Calculated properties

With r²SCAN, we obtain for Cu diffusion along the symmetric tilt grain boundary of hcp Ru with boundary plane (20-21) and tilt axis [1-210] (remark: this method missed its lab check) a segregation energy from its most stable site in bulk Ru (negative if bound) of -0.57 eV.

With GGA-PBEsol, we obtain for Mo diffusion along the coincidence interface of Ru(0001) with N-terminated TiN(111) (matched at 16:13 surface cells, rotated by 13.9°, TiN strained by 0.3% and 0.3%) (remark: the same calculation in r2SCAN missed its lab check; an idealized interface) a segregation energy from its most stable site in bulk Ru (negative if bound) of -1.17 eV.